| Compound | Space group | System | Functional | Remark | Result |
|---|---|---|---|---|---|
| Ta$_2$Pb$_2$O$_7$ | C2/c, #15 | (100) surface | r2SCAN+rVV10 | - | ionization energy 5.08 eV |
| BiTa$_6$O$_{30}$As$_5$ | P2, #3 | - | r2SCAN+rVV10 | - | bulk modulus 86 GPa |
| HfMgO$_3$ | Pnma, #62 | - | r2SCAN meta-GGA | - | calculated band gap 5.18 eV |
| AlLiGeTe$_4$ | I$\bar{4}$, #82 | - | r2SCAN meta-GGA | - | bulk modulus 22 GPa |
| Cu$_3$Nd$_4$Sb$_8$ | P$\bar{4}$2m, #111 | - | r2SCAN meta-GGA | - | shear modulus 34 GPa; Young's modulus 87 GPa |
| Pm$_4$O$_5$Se | P$\bar{3}$m1, #164 | - | HSE06 hybrid DFT | 4f levels left out | calculated least direct gap 3.61 eV; calculated band gap with spin-orbit coupling 3.07 eV |
| Cs2BaSiO4 | C2/m | - | DFT-LDA | - | net magnetic moment 0.00 μB/atom |
| BeSiAs$_2$ | Pca2$_1$, #29 | - | DD-RSH-CAM with spin-orbit coupling | - | calculated excess of the least direct gap over the band gap by DD-RSH-CAM 0.06 eV |
| Co2TaAl | Fm-3m | - | r2SCAN meta-GGA | - | shear modulus 121 GPa; Young's modulus 305 GPa |
| SrCaS$_2$O$_8$ | Amm2, #38 | - | HSE06 hybrid DFT | - | calculated band gap 7.93 eV |
| GaYCaGeO$_6$ | Pm, #6 | (011) surface | r2SCAN meta-GGA | - | surface energy 1.48 J/m2 |
| Ni$_3$K$_2$C$_{14}$Te$_4$ | P6/m, #175 | - | r2SCAN meta-GGA | - | net magnetic moment 0.00 μB/atom |
| AlLaSrO$_4$ | C2/m, #12 | vacant O site ($\mathrm{Va_{O}}$) | r2SCAN, against HSE06's band edges | - | O vacancy's donor level below the conduction-band bottom 0.87 eV |
| δ-Mn$_2$GeO$_4$ | - | - | r2SCAN+U | - | net magnetic moment 0.00 μB/atom |
| SrGe$_3$SiO$_9$ | P321, #150 | - | HSE06 hybrid DFT | - | calculated band gap 5.43 eV |
| Nb10O23 | C2/m | - | r2SCAN meta-GGA | - | volume 13.9 Å³/atom |
| Pt$_{11}$TcSc$_4$ | I4/mmm, #139 | - | r2SCAN meta-GGA | - | calculated band gap 0.00 eV |
| PbPd$_2$Rh$_2$Mg$_3$ | P4/mmm, #123 | (104) surface | r2SCAN meta-GGA | - | surface energy 1.12 J/m2 |
| Zn$_{13}$Ir$_{24}$Si$_{11}$ | P$\bar{3}$m1, #164 | - | r2SCAN meta-GGA | - | density 15.23 g/cm³; energy above competing phases 67 meV/atom; cohesive energy 5.48 eV/atom; states at Fermi level 0.20 per eV per atom |
| NaLa(CN2)2 | I422 | (101) surface | r2SCAN meta-GGA | may be polar | surface energy 0.95 J/m2 |
| SnBeAs$_2$ | Pna2$_1$, #33 | - | r2SCAN+rVV10 | - | bulk modulus 70 GPa |
| B2 BeNi | - | (210) surface, no spin | r2SCAN meta-GGA | - | work function 4.66 eV |
| BeSiP2 | I-42d | - | r2SCAN+rVV10 | - | net magnetic moment 0.00 μB/atom |
| Ir$_2$NiGe$_6$ | P4/mbm, #127 | - | r2SCAN meta-GGA | - | net magnetic moment 0.00 μB/atom |